the (100) Mo2W2Ta surface (C2/m) (slab thickness = 12.9 Å) was studied in r²SCAN, where its average nearest-neighbor distance ⟨dNN⟩ equals 2.660 Å, its extent of the slab's atomic coordinates along the surface normal equals 11.40 Å and its closest atom–atom distance equals 2.599 Å.
Within GGA-PBEsol, the (11-20) ZrHfC2 surface (R-3m) (slab thickness = 6.6 Å) is found to have an average nearest-neighbor distance ⟨dNN⟩ of 2.164 Å, an extent of the slab's atomic coordinates along the surface normal of 4.693 Å and a closest atom–atom distance of 2.149 Å.